DFT results

Q: What does TPSSh give for BeCd3S4 (P-43m, no. 215)?
A: The computed Eg^dir is 2.522 eV.

Q: What does AM05 give for Os2Al3Ga (C2)?
A: The electron band mass is 0.54 m_e.